Crystal  Symmetry  System  Theory  Remark  Result
Σ = 5 (210) symmetric tilt boundary about [001] in fcc copper decorated with substitutional germanium  -  one Ge atom per 0.14 nm² of boundary, pulled along its normal at 0 K with the lateral lattice held, 30-site bicrystal 3.6 Å across at its narrowest with boundaries 12 Å apart, strain counted from the clean bicrystal's length  DFT (r2SCAN)  -  distance between the Cu-Cu neighbours that the load stretches most (at the highest stress) 3.97 Å; radius of the largest void, to the nearest nucleus (at the highest stress) 2.2 Å; largest lateral slip between neighbouring atoms (at the highest stress) 0.6 Å
interstitial O in amorphous InGaZnO4 (cooled at 270 K/ps)  -  at a site where it rests at charge 0 as a peroxide ion, with O bonded to In at 2.16 Å, In at 2.19 Å, Zn at 2.37 Å, and O bonded to Zn at 1.96 Å, Zn at 2.06 Å  DFT (r2SCAN)  a learned potential made the glass; not checked against measurements, and a related check on crystals missed; one site in one model  transition level above valence band (0/-2) 0.65 eV
180° domain wall on (100) in ferroelectric orthorhombic Pca2_1 HfO₂ with Ce substituted for Hf at the wall  -  with the tetragonal pattern kept and the polar layers in register, charge 0, defect at (0, 0, 0) of the non-polar parent's cell, one defect per 51 Å² of wall, wall moving with oxygen staying in its cation tetrahedron  r2SCAN on r2SCAN+rVV10 geometries  not checked against measurements; depends on the cell's width  barrier for the same area of wall without the defect 0.321 eV
gaseous VH⁻  -  quartet, anion of: vanadium monohydride  ωB97X-D3(BJ)  -  V-H distance 1.776 Å
dissociation of adsorbed CHCHCHC into adsorbed CHCHC and CH on the Si-terminated Mo₃Si(110) surface  -  -  rev-vdW-DF2  this method missed its lab check  activation barrier from the adsorbed reactant 1.37 eV
Cl substituting for Al at the Σ7 (321)[-111] symmetric tilt grain boundary in CsCl-type NiAl  -  area per solute atom of 0.92 nm²  DFT (r2SCAN)  not checked against measurements  Rice-Wang change in the work of separation per solute atom (negative if embrittling) (solute at its most stable site on either fracture surface) -3.39 eV; change in the work of separation per area (solute at its most stable site on either fracture surface) -0.59 J/m²; free-surface segregation energy from a substitutional site in bulk NiAl (negative if bound) (solute at its most stable site on either fracture surface) -5.07 eV
gaseous Zn(SH)⁻  -  singlet, anion of: (sulfanyl)zinc  ωB97X-D3(BJ)  -  zero-point energy 0.206 eV
OH-terminated amorphous SiO₂ (4.1 OH nm⁻²)  -  H2O adsorbed on a full inhibitor layer of bis(dimethylamino)dimethylsilane (bound by SiMe2(NMe2)2 + H* → SiC4H12N* + C2H7N; 2.1 per nm²), 1.45 nm² cell  optB88-vdW//r2SCAN+rVV10  r2SCAN+rVV10 missed its lab check on layers' densities and losses; one patch of a glass that a learned potential made; the slab has a lower form  molecular adsorption energy (negative if bound) -0.66 eV
tetragonal HfO₂:Ti (P42/nmc, Ti at 18.8% of cations)  -  stress-free, one quasi-random Hf26Ti6O64 cell  DFT-PBEsol  the same calculation in r2SCAN+rVV10 missed its lab check; the tetragonal cell is distorted, and is tetragonal only on average; the cell is held, and may deform if free  mean static permittivity (at fixed strain) 39.5; lowest principal static permittivity (at fixed strain) 20.2; middle principal static permittivity (at fixed strain) 34.9; highest principal static permittivity (at fixed strain) 63.4
Rh  Fm-3m  free-standing 1.14 nm thick (100) film, 6 atomic layers, with 6.9 N atoms/nm² adsorbed in an ordered layer on the top face  RPBE on rescaled r2SCAN geometries  this method missed its lab check on elements' work functions  work function (mean of the top and bottom faces) 5.05 eV
reaction Al(N(CH3)2)(MeCp)* → Al(MeCp)* + N(CH3)2* on Al/Sc-terminated Al3Sc(111)  -  -  r2SCAN+rVV10//rev-vdW-DF2  this method puts whole depositions too far uphill  reaction energy (each species adsorbed separately) 0.17 eV
gaseous MnO2F  -  name: fluorodioxomanganese  ωB97M-V//ωB97X-D3(BJ)  a ground state's spin is unsure  ground-state spin multiplicity 3